Simulation summary

crystal; symmetry; method; remark; result
W9TeO30; Pmma; HSE06; -; "computed band gap including spin-orbit coupling 1.18 eV; calculated density 6.85 g cm⁻³; E_compound − E_competing phases 24 meV per atom"
(NH4)8(ClO4)(IO4)7; P-4; HSE06+D3; -; "computed band gap including spin-orbit coupling 4.19 eV; calculated density 2.98 g cm⁻³; E_compound − E_competing phases 352 meV per atom"
Bi12IrTa2ReO28; P1; HSE06; -; "computed band gap including spin-orbit coupling 1.20 eV; calculated density 9.34 g cm⁻³; E_compound − E_competing phases 42 meV per atom"
Li8HgSn11Br32; C2/m; HSEsol; -; "computed band gap including spin-orbit coupling 2.77 eV; calculated density 4.21 g cm⁻³; E_compound − E_competing phases 48 meV per atom"
Rb6K2Na3InAl4F24; Cm; HSE06; -; computed band gap including spin-orbit coupling 6.20 eV
W24N47Cl; P1; r2SCANh; -; "computed band gap including spin-orbit coupling 1.04 eV; calculated density 5.89 g cm⁻³; E_compound − E_competing phases 217 meV per atom"
Gd8Si4O19; P21; HSE06; -; computed band gap including spin-orbit coupling 3.53 eV
Tl31In(P2O7)8; P3; HSE06; -; computed band gap including spin-orbit coupling 2.66 eV
V14Mo14O76Se; R3; HSE06; -; computed band gap including spin-orbit coupling 1.39 eV
La13Ir3O24; R-3; HSE06; -; "computed band gap including spin-orbit coupling 3.13 eV; calculated density 7.20 g cm⁻³; E_compound − E_competing phases 31 meV per atom"
Li11AgZr4Nb4Te8O48; P1; r2SCANh; -; computed band gap including spin-orbit coupling 2.90 eV
PdTi15Sn4O40; P-1; r2SCANh; -; "computed band gap including spin-orbit coupling 2.44 eV; calculated density 5.03 g cm⁻³; E_compound − E_competing phases 34 meV per atom"
Dy8Si8O27; P2/m; HSE06; 4f levels left out; computed band gap including spin-orbit coupling 5.33 eV
Ba4Bi2InGaO12; R-3; HSE06; -; computed band gap including spin-orbit coupling 0.96 eV
H4TeO5; C2/c; HSE06; -; "computed band gap including spin-orbit coupling 4.45 eV; E_compound − E_competing phases 35 meV per atom"
CuZn23Mo7TcN32; Cm; HSEsol; -; "computed band gap including spin-orbit coupling 1.91 eV; calculated density 6.10 g cm⁻³; E_compound − E_competing phases 28 meV per atom"
CuZn7Al7SnP8S8; R3m; r2SCANh; -; "computed band gap including spin-orbit coupling 1.81 eV; calculated density 3.43 g cm⁻³; E_compound − E_competing phases 22 meV per atom"
NaLi5Ga7AlSb2Te12; P1; HSE06; -; computed band gap including spin-orbit coupling 1.76 eV
Mg31TiIrV15O72; P3; HSE06; -; computed band gap including spin-orbit coupling 1.38 eV
PbCd15Ge16N32; P1; r2SCANh; -; "computed band gap including spin-orbit coupling 1.25 eV; calculated density 6.92 g cm⁻³; E_compound − E_competing phases 27 meV per atom"
VSb3O6(SO4)4; P1; HSE06; -; computed band gap including spin-orbit coupling 3.05 eV
Cs6Ag3Ta2SbTe12; Fddd; r2SCANh; -; "computed band gap including spin-orbit coupling 1.03 eV; calculated density 5.10 g cm⁻³; E_compound − E_competing phases -1 meV per atom"
Mg9Hg8Br18; P-3m1; HSE06; -; computed band gap including spin-orbit coupling 2.83 eV
Cd16PdTe16; I-43m; HSE06; -; computed band gap including spin-orbit coupling 1.09 eV